Calculated properties

| Crystal | Space group | System | Method | Remark | Result |
|---|---|---|---|---|---|
| CdPtSeTe | P4/mmm, tetragonal | lattice parameters set to PtGeSeTe values | PBEsol | doubtful | mean magnitude of the group velocity on the Fermi surface 9.214 10⁵ m/s |
| ordered OsGe0.25Si0.75 | R3, rhombohedral | - | SevenNet-l3i5 (machine-learned potential) | - | elastic tensor component C44 52.08 GPa; Poisson's ratio (Hill) 0.338; isotropic aggregate V_P 4.209 km/s; polycrystalline transverse sound velocity 2.082 km/s; θ_D from elastic constants 288.9 K |